barium vanadium fluoride (BaVF₄) (No. 36) by r2SCAN+U => crystal density 4.72 g/cc, energy above the convex hull of competing phases -2 meV atom⁻¹
zinc zirconate (ZnZrO₃) (No. 148) by r2SCAN => crystal density 5.83 g/cc, energy above the convex hull of competing phases 126 meV atom⁻¹, E_coh 5.91 eV per atom
cobalt gold selenide (Co₂Au₂Se₅) (No. 6) by r2SCAN+rVV10 => crystal density 8.83 g/cc, energy above the convex hull of competing phases 36 meV atom⁻¹, E_coh 3.68 eV per atom, DOS at the Fermi level 0.25 per eV per atom
molybdenum manganese aluminum arsenide (MoMn₃AlAs₄) (No. 12) by r2SCAN+rVV10 => crystal density 6.37 g/cc, E_coh 3.95 eV per atom, DOS at the Fermi level 0.411 per eV per atom
titanium monoxide (TiO) (No. 221), no spin by r2SCAN+U => crystal density 4.73 g/cc, DOS at the Fermi level 0.936 per eV per atom; vs experiment: TiO (NaCl type, Fm-3m): density = 4.93 g/cm³ (vacancies on both sublattices)
copper molybdenum oxide (Cu₄MoO₅) (No. 90) by r2SCAN => crystal density 5.50 g/cc, energy above the convex hull of competing phases 39 meV atom⁻¹, E_coh 4.65 eV per atom
Cs₂SiSb₂ (No. 72) by r2SCAN => crystal density 4.09 g/cc, energy above the convex hull of competing phases 33 meV atom⁻¹, E_coh 2.69 eV per atom
barium strontium zirconium oxide (BaSrZrO₄) (No. 14) by r2SCAN => crystal density 5.64 g/cc, energy above the convex hull of competing phases 31 meV atom⁻¹, E_coh 6.37 eV per atom
chromium aluminum carbide (Cr₃Al₃C) (No. 227) by PBEsol => crystal density 5.14 g/cc, energy above the convex hull of competing phases 196 meV atom⁻¹, DOS at the Fermi level 0.66 per eV per atom
Ba₂Zn₁₁Mn₂As₂Te₆Se₆ (No. 115) by r2SCAN+rVV10 => crystal density 5.63 g/cc, energy above the convex hull of competing phases 32 meV atom⁻¹
LiLuHfTaO5N (P21) by r2SCAN => crystal density 8.52 g/cc, E_coh 6.97 eV per atom
ScZn₂Ga intermetallic (No. 8) by r2SCAN => crystal density 6.07 g/cc, energy above the convex hull of competing phases 23 meV atom⁻¹, E_coh 2.90 eV per atom, DOS at the Fermi level 0.20 per eV per atom
yttrium molybdenum nitride (YMo₄N₅) (No. 57) by r2SCAN => crystal density 7.01 g/cc, energy above the convex hull of competing phases 206 meV atom⁻¹, E_coh 5.70 eV per atom, DOS at the Fermi level 0.21 per eV per atom
lutetium copper oxide (Lu₃CuO₅) (No. 14) by r2SCAN => crystal density 8.66 g/cc, E_coh 6.71 eV per atom
potassium manganese fluoride (KMnF₆) (No. 148) by r2SCAN => crystal density 3.19 g/cc, energy above the convex hull of competing phases 11 meV atom⁻¹, E_coh 3.69 eV per atom
GeWTe₃ (No. 62) by r2SCAN+rVV10 => crystal density 7.81 g/cc, energy above the convex hull of competing phases 106 meV atom⁻¹, E_coh 3.98 eV per atom, DOS at the Fermi level 0.23 per eV per atom
Co₅SiP₂ (No. 55) by r2SCAN+rVV10 => crystal density 7.40 g/cc, energy above the convex hull of competing phases 214 meV atom⁻¹, E_coh 4.87 eV per atom, DOS at the Fermi level 0.38 per eV per atom
magnesium niobium nitride (MgNb₂N₄) (No. 92) by r2SCAN => crystal density 5.11 g/cc, energy above the convex hull of competing phases 67 meV atom⁻¹, E_coh 5.94 eV per atom
iron cobalt silicide (Fe₂CoSi) (No. 129) by r2SCAN => crystal density 7.57 g/cc, energy above the convex hull of competing phases 2 meV atom⁻¹, E_coh 5.01 eV per atom, DOS at the Fermi level 0.55 per eV per atom
bismuth manganite (BiMnO₃) (No. 146) by r2SCAN+U => crystal density 8.33 g/cc, energy above the convex hull of competing phases 27 meV atom⁻¹, DOS at the Fermi level 0.04 per eV per atom; vs experiment: BiMnO3 (perovskite): density = 8.43 g/cm³ (from unit-cell volume)
bismuth iron indium telluride (BiFeInTe₄) (No. 7) by r2SCAN+rVV10 => crystal density 6.54 g/cc, energy above the convex hull of competing phases 37 meV atom⁻¹, E_coh 3.11 eV per atom
Ag₂GaBO₄ (No. 2) by r2SCAN => crystal density 6.31 g/cc, energy above the convex hull of competing phases 39 meV atom⁻¹, E_coh 4.78 eV per atom
Ba₂NiSeO₆ (No. 186) by r2SCAN+U => crystal density 6.38 g/cc, energy above the convex hull of competing phases 40 meV atom⁻¹
silver zinc cobalt sulfide (Ag₂ZnCoS₃) (No. 194) by r2SCAN+rVV10 => crystal density 6.10 g/cc, energy above the convex hull of competing phases 349 meV atom⁻¹, E_coh 3.34 eV per atom, DOS at the Fermi level 0.25 per eV per atom